Simulation summary

[DFT (LDA)] B1 lead monotelluride, vanadium dopant on a lead site, sublattice concentration 1/16 (remark: doubtful: it includes the strain energy of another functional's geometry): substitution energy = 2.05 eV
[BEEF-vdW] BaHfSe3 (Cmcm), (001) surface, 13.0 Å film: ionization potential = 4.78 eV
[HISS+SOC] Al3B2P4As (Cm), (010) surface, 5.3 Å film: computed band gap = 0.84 eV
[r²SCAN+rVV10] Cu2CrS4 (I-42m), sheet, 1-layer: ionization potential = 5.57 eV
[DFT-PBEsol] MnCo4Ni8 (C2/m): bulk modulus = 210 GPa
[DFT-PBEsol] Ti3Rh (Cmcm), (001) facet, 8.8 Å thin film: density of states within about 0.2 eV of the Fermi level = 1.282 states/eV per atom
[BLYP] SnZn2Sb2 (I4cm), (100) facet, 8.3 Å thin film (remark: doubtful: it includes the strain energy of another functional's geometry): surface energy = 0.07 J/m2
[DFT-PBEsol] Pb2SeTe (P2/m), (110) facet, 7.7 Å thin film: surface energy = 0.41 J/m2
[MS1] Nb3Ir5 (Amm2): formation energy = -0.56 eV/atom
[DD-RSH-CAM] Ca4Hf4O11 (Pm): computed widest gap near the Fermi level = 3.729 eV, computed gap between filled and empty levels = 2.090 eV
[MACE-MPA-0 (machine-learned potential)] BaAcO2I (I4mm): shear modulus (Hill average) = 16.73 GPa, Young's modulus (Hill average) = 43.27 GPa, elastic constant C11 = 90.29 GPa, elastic constant C12 = 21.60 GPa, elastic constant C13 = 14.09 GPa, elastic constant C33 = 49.26 GPa
[mBEEF] laurionite-type SrHOI (remark: doubtful: it includes the strain energy of another functional's geometry): formation energy = -2.08 eV/atom
[PET-OMat-S (machine-learned potential)] TaNbMo6 (P4/mmm), chromium dopant on a niobium site, sublattice concentration 1/4: substitution energy = 0.71 eV
[WC] Li2SiO3 (dilithium metasilicate) (Cmc2_1): computed band gap = 5.24 eV
[DFT-r2SCAN] Ir4Zn5 (I4/mmm): formation energy = -0.16 eV/atom
[DFT-r2SCAN] Cs4Ca2Cl4I3Br (Amm2): formation energy = -2.32 eV/atom